| crystal | space group | system | measured | method | result |
|---|---|---|---|---|---|
| orthorhombic Hf11VO24 | Pmm2 | - | - | HSE06 | net moment 0.03 μB per atom |
| LaLuO3 | Pnma | at 4 GPa | LaLuO3 (perovskite, Pnma) at ambient pressure: optical gap 5.6 eV | PBE0@PBE | theoretical smallest direct gap 8.283 eV |
| B2 BeCo | - | - | density 6.307 g/cm³ (X-ray density), a = 2.624 Å (B2) | PBEsol | density 6.691 g/cm³; mean distance to the nearest neighbour 2.221 Å; lattice constant a 2.564 Å; mean distance from the Be site to its 8 nearest neighbours 2.221 Å |
| orthorhombic antiperovskite Ca3NAs | - | (010) biaxial strain, ε = +1% | - | mBJ | theoretical smallest direct gap 1.644 eV |